First-principles data

CdBeSe₂ in Pmc2₁, no. 26 was studied in r²SCAN, where its calculated band gap equals 2.06 eV.

Sr₂BN₂Cl in Pnma, no. 62 was studied in r²SCAN, where its magnitude of the Cl quadrupole coupling constant equals 3.35 MHz and its highest NQR transition frequency for Cl equals 1.82 MHz.